At the r²SCAN+rVV10 level, EtCOOH adsorbed on bare monoclinic ZrO2(-111) (coverage 0.75 per nm², intact) (remark: at best metastable, as a reacted form is lower in r2SCAN+rVV10; a bond of the surface opens) shows a net Bader charge of the adsorbate of -0.10 e and a vacuum-level change caused by the adsorbate of -0.19 eV.
According to optB86b-vdW on r²SCAN geometries, vacancy-mediated Rh diffusion in niobium disilicide in P6<sub>2</sub>22, hexagonal (replacing niobium, with a niobium-site vacancy as its partner) (remark: not checked against measurements) has a solute–vacancy binding energy (positive = attractive) of 0.31 eV.
At the BEEF-vdW on rev-vdW-DF2 geometries level, an ordered monolayer of the phosphonic acid C4H11O3P (R-PO(OH)2 → RPO3H* + ½ H2, R = butyl) on clean Pt(111) (packing density 5 molecules/nm², 1 per supercell) (remark: this kind of calculation missed its lab check; such changes were mostly too negative; includes a rearrangement of the surface) shows a coating-induced work function change of -2.15 eV.
According to HSE, V<sub>O</sub>–Ca<sub>Ga</sub> in beta-gallia in C2/m, monoclinic (mean bond lengths 1.84 Å to the 4 O neighbours of the Ga site and 1.91 Å to the 3 Ga neighbours of the O site, net magnetization 1 μB at charge +2 and 0 μB at charge +1, metastable configuration of charge +1) (remark: the host also self-traps holes; from an extrapolated curve; such barriers missed their lab check, and real ones can be far lower) has a Marcus barrier for hole capture in charge state +1 of 0.11 eV.
At the r²SCAN level, hydrogen trapped by the nitrogen vacancy in Ta<sub>4</sub>N<sub>5</sub> in I4/m, tetragonal (most stable of the nonequivalent N vacancy sites, H neighboring 5 Ta) shows a ħω_min of the three H normal modes (frozen host) of 89 meV, a ħω_2 of H in the frozen host (ω<sub>1</sub> ≤ ω<sub>2</sub> ≤ ω<sub>3</sub>) of 116 meV and an energy of the highest of the three local vibrational modes of H in a frozen host lattice of 125 meV.
According to GGA-PBEsol, anion-substituted WZ ZnO ([S] = 8.33% of anions) (Zn<sub>48</sub>O<sub>44</sub>S<sub>4</sub> supercell, zero stress, monodomain) (remark: not checked against measurements) has a piezoelectric tensor element e33 of 1.19 C m⁻², a piezoelectric tensor element e31 of -0.59 C m⁻², a piezoelectric tensor element e15 of -0.46 C m⁻² and a piezoelectric modulus e<sub>31</sub>,f of a laterally clamped film of -1.17 C m⁻².
At the level of a collision-limit estimate on r²SCAN-D4//PBE0-D3(BJ), the gas-phase reaction TiCl3(OSiMe3) → TiCl3 + OSiMe3 (remark: not checked against measurements) shows a log10 k<sub>∞</sub> (s⁻¹), upper bound, 200 °C of -33.3, a log10 k<sub>∞</sub> (s⁻¹), upper bound, 300 °C of -24.1 and a log10 k<sub>∞</sub> (s⁻¹), upper bound, 400 °C of -17.6.
At the r²SCAN ΔSCF on r²SCAN+rVV10 geometries level, an F atom (bonded to Ir of the surface) of reacted hexafluorobutadiene (split into F (on Ir) and C4F5 (on Ir and O)) on (2×2) phase of fcc-site O on Ir(111) at 1/4 ML coverage (θ = 0.98 nm⁻²) (remark: not checked against measurements; other products may be lower) shows a ΔE<sub>B</sub>(F 1s) + Φ(adsorbate-free surface), relative to gaseous C<sub>4</sub>F<sub>6</sub> F bonded to C at 1.31 Å of -7.02 eV, an initial-state part of the F 1s shift (relative to F bonded to C in gaseous C4F6, F-C 1.31 Å, after adding the adsorbate-free surface's work function) of -2.99 eV and a final-state (screening) part of the F 1s shift (relative to F bonded to C in gaseous C4F6, F-C 1.31 Å, after adding the adsorbate-free surface's work function) of -4.03 eV.
At the rev-vdW-DF2//r²SCAN+rVV10 level, the etch step (*Ge)(*GeH)2GeBr + HBr(g) → (*Ge)(*GeH)GeBr2 + *GeH2 (HBr breaking the Ge-Ge chain bond) on Ge(110) with a single hydrogen atom chemisorbed on each first-layer germanium atom (1.36 nm² supercell) (remark: not checked against measurements) shows an adsorption energy ΔE<sub>ads</sub> of the unreacted species (more negative = more strongly bound) of -0.26 eV and an E<sub>rxn</sub> (product minus isolated reactants) of 1.02 eV.
According to r²SCAN+rVV10, the etch step (*N)2(*NH)Si(OH) + H2O(g) → (*N)(*NH)Si(OH)2 + *NH (H2O breaking the Si-N back bond (to *N), with a neighbouring group of the surface as the proton's relay) on β-Si<sub>3</sub>N<sub>4</sub>(0001) surface with 6.0 OH groups and 6.0 NH groups per nm² (1.50 nm² supercell) (remark: the surface is metastable, as it has a lower form) has a ΔZPE for reactant adsorption of 0.1 eV and a ΔE<sub>ZPE</sub> for forming the product from the separated reactants of 0.11 eV.
At the DLPNO-CCSD(T)/CBS//B3LYP-D4 plus ωB97M-V/SMD solvation level, the aqueous oxidation of the Si-H bond of Si(SiH3)3-H (a cluster model of silicon) by HO2⁻ (no further explicit waters, etchant at 1 mol/L, multistep oxidation) (remark: this method missed its lab check; with so few waters the separated reactants lie too high, so the etchant seems too reactive) shows a Gibbs energy change ΔG for forming the prereaction complex from the separated reactants at 25 °C of 25.8 kJ/mol, a ΔG<sub>IM</sub> relative to the sum of the isolated reactants (adduct intermediate, T = 25 °C) of -2.0 kJ/mol, a ΔG‡ of TS2 measured from the separated reactants at 25 °C (H–O formation with Si–H and O–O scission) of 47.7 kJ/mol and a Gibbs energy ΔG of the post-reactive complex relative to the reactants at infinite separation (25 °C) of -431.1 kJ/mol.
According to ωB97M-V/SMD//B3LYP-D4 with no outer waters, [MoO<sub>3</sub>(C<sub>6</sub>H<sub>4</sub>O<sub>2</sub>)]2- + C<sub>6</sub>H<sub>6</sub>O<sub>2</sub> = [MoO<sub>2</sub>(C<sub>6</sub>H<sub>4</sub>O<sub>2</sub>)<sub>2</sub>]2- + H<sub>2</sub>O (aqueous) (ligand, in any protonation state: catecholate) (remark: not checked against measurements, and ωB97M-V/SMD's mean absolute error on binding constants is 9.3 log units) has a log K value for the reaction at 25 °C of 3.2 and a Δ<sub>r</sub>G° at 25 °C of -18.5 kJ/mol.
At the r²SCAN+rVV10 level, the (001) surface of monoclinic WO<sub>3</sub>, bare at first, after ligand exchange of 3.7 O per nm² at a ratio of 2 Br per O (surface unit cell of 1.08 nm²) shows a number of severed backbonds in the slab cell of 0.
According to harmonic transition-state theory on r²SCAN+rVV10//rev-vdW-DF2, the reaction Ni(CH3N(CH3)CH2C(CH3)O)(dmap)* → Ni(dmap)* + CH3N(CH3)CH2C(CH3)O* on Al-terminated NiAl(100) (dmap: 1-dimethylamino-2-propoxide) (remark: the same calculation in rev-vdW-DF2 missed its lab check on barriers; close to its periodic image, so may depend on the cell's size; an earlier saddle may be higher) has a log10 of the forward rate constant in s⁻¹ at 200 °C of 6.9, a log10 of the forward rate constant in s⁻¹ at 300 °C of 8.0 and a log10 of the forward rate constant in s⁻¹ at 400 °C of 8.8.
According to GGA-PBEsol, diffusion of Ru along the Cu(111)–β-Si<sub>3</sub>N<sub>4</sub>(0001) coincidence boundary (near-coincidence 9:1 cell, rotated through 0°, Si<sub>3</sub>N<sub>4</sub> layer under -0.3% and -0.3% in-plane strain) (remark: the same calculation in r2SCAN missed its lab check; an idealized interface; may depend on the cell's width) has a change in diffusion activation energy from bulk to boundary (direction of lowest activation energy) of 0.09 eV and an activation energy in the easiest direction minus the bulk value, plus the segregation energy of -0.33 eV.
At the r²SCAN+rVV10 level, the band of the bend of OH bonded to Si (mixed with the Si-O stretch of OH bonded to Si; motion of the slab's own bonds; the higher in wavenumber of 2 such; one mode per cell) at the reacting site after the step Mo(CO)6 → Mo(CO)5* + CO on OH-terminated α-cristobalite SiO<sub>2</sub>(101) with 4.9 single Si-OH groups per nm² (1.6 nm² supercell) (remark: not checked against measurements; the product may have lower forms) shows an IR band intensity per simulation cell (electric field along the surface normal) of 26 km/mol.